First-principles data

According to vdW-DF2, Ni₂LaSi [R3̄m, rhombohedral] has an average electron speed at the Fermi level of 4.215 10⁵ m/s.
According to r²SCAN+D4, LaBr2 [R3m] (-1.2% biaxial strain in the (0001) plane) has an average electron speed at the Fermi level of 1.115 10⁵ m/s, a total energy per atom referenced to zero strain of 1.687 meV atom⁻¹ and a half-trace of the in-plane stress tensor (compression negative) of -0.697 GPa.
At the rev-vdW-DF2 level, ZnAu [P6̄m2, hexagonal] (remark: doubtful) shows an average electron speed at the Fermi level of 9.954 10⁵ m/s.
At the r²SCAN-L level, PtNiCu₂ [P4/mmm, tetragonal] shows an average electron speed at the Fermi level of 2.477 10⁵ m/s.